According to r2SCAN meta-GGA, lutetium on the gadolinium site (LuGd) in M-type gadolinium tantalate (#15) (1 in 4) has a total spin magnetic moment of the cell of 21 μ_B and a max. atomic spin moment ms of 6.928 μ_B.

According to DD-RSH-CAM, a neutral vacant bismuth site (VBi) (site 1 of 4) in Bi4 Sb2 Se3 Te6 (#156) (45-atom cell) (remark: doubtful) has a total spin magnetic moment of the cell of 0.500 μ_B and a max. atomic spin moment ms of 0.230 μ_B.

According to TM, a neutral copper interstitial (Cu_i) in Ag1 O5 Se2 (#2) (32-atom cell) (remark: doubtful: a label or description may not fit the structure that was computed) has a total spin magnetic moment of the cell of 0.140 μ_B and a max. atomic spin moment ms of 0.045 μ_B.

According to r2SCAN meta-GGA, Cd substituting for In (site 6 of 6) in ZnIn6GeN8 (Pm) (1 in 12) (remark: doubtful) has a total spin magnetic moment of the cell of 0.161 μ_B and a max. atomic spin moment ms of 0.060 μ_B.

According to r2SCAN meta-GGA, gadolinium on the calcium site (GdCa) in calcium fluoride (#62) (1 in 8) (remark: doubtful) has a total spin magnetic moment of the cell of 6.183 μ_B and a max. atomic spin moment ms of 6.243 μ_B.

At the DFT-LDA level, lead on the lanthanum site (PbLa) (site 1 of 2) in cubic lanthanum oxide (1 in 16) shows a total spin magnetic moment of the cell of 0.998 μ_B and a max. atomic spin moment ms of 0.202 μ_B.

According to DFT-LDA, a neutral P vacancy (site 5 of 6) in In5Ga3P6As2 (Pm) (32-atom cell) (remark: doubtful) has a total spin magnetic moment of the cell of 0.368 μ_B and a max. atomic spin moment ms of 0.041 μ_B.

According to TM, a neutral vacant germanium site (VGe) (site 2 of 3) in BaSi2-type strontium digermanide (24-atom cell) (remark: doubtful: the moment doesn't fit the electron count, so bands are partly filled on this k-mesh) has a total spin magnetic moment of the cell of 1.75 μ_B and a max. atomic spin moment ms of 0.149 μ_B.

According to HSE06 hybrid DFT, a neutral vacant rhodium site (VRh) in Ba3 Bi1 O9 Rh2 (#164) (30-atom cell) (remark: doubtful: the moment doesn't fit the electron count, so bands are partly filled on this k-mesh) has a total spin magnetic moment of the cell of 6.5 μ_B and a max. atomic spin moment ms of 1.300 μ_B.

According to r2SCAN+rVV10, molybdenum on the cadmium site (MoCd) in wurtzite cadmium sulfide (1 in 18) (remark: doubtful) has a total spin magnetic moment of the cell of 0.250 μ_B and a max. atomic spin moment ms of 0.187 μ_B.

According to r2SCAN meta-GGA, bismuth on the copper site (BiCu) in 2H-YCuO2 (1 in 8) (remark: doubtful: the moment doesn't fit the electron count, so bands are partly filled on this k-mesh) has a total spin magnetic moment of the cell of 1 μ_B and a max. atomic spin moment ms of 0.137 μ_B.

At the MS1 level, lead on the indium site (PbIn) in In2 Mn1 S6 Zr2 (#12) (1 in 6) (remark: not the ground state) shows a total spin magnetic moment of the cell of 14 μ_B and a max. atomic spin moment ms of 4.364 μ_B.